Computed values

distorted, bare (100) slab of cubic TaN, N atom (bonded to Ta of the surface) of adsorbed atomic N, coverage 0.65 per nm² by r2SCAN+rVV10 (remark: the thin slab distorts; the surface is metastable, as it has a lower form; a bond of the surface opens) -> bond length N-Ta (to the surface) 1.71 Å, height above the adsorbate-free surface's top heavy atom 1.7 Å